Simulation summary

Formula & Space group & System & Method & Separation of the silicon–nitrogen neighbours most extended by the load at 0% applied tensile strain [angstrom] & Separation of the silicon–nitrogen neighbours most extended by the load at 1% applied tensile strain [angstrom] & Separation of the silicon–nitrogen neighbours most extended by the load at 2.5% applied tensile strain [angstrom] & Separation of the silicon–nitrogen neighbours most extended by the load at 5% applied tensile strain [angstrom] & Separation of the silicon–nitrogen neighbours most extended by the load at 7.5% applied tensile strain [angstrom] & Separation of the silicon–nitrogen neighbours most extended by the load at 10% applied tensile strain [angstrom] \\
\hline
Si3N4 & P31c & α-Si3N4-type structure, in tension along [2-1-10], other stresses relaxed & r2SCAN meta-GGA & 1.739 & 1.747 & 1.759 & 1.780 & 1.805 & 1.833 \\